At the r2SCAN molecular dynamics level, one impact of a neutral 25 eV Ar atom on clean Si(100) (p(2×2), buckled dimers) (75° off-normal incidence, trajectory 1.56 Å from an outermost Si and 1.55 Å from Si 0.7 Å beneath the top, 0 K substrate, depths referenced to the uppermost host atom, positive downward, negative above it) (remark: one trajectory, not a mean) shows a projectile depth after 36.7 fs of -2.05 Å, a projectile depth after 42.7 fs of -1.89 Å, a projectile depth after 52.7 fs of -1.68 Å, a projectile depth after 74.8 fs of -1.59 Å, a projectile depth after 108.2 fs of -2.00 Å and a projectile depth after 141.3 fs of -2.86 Å.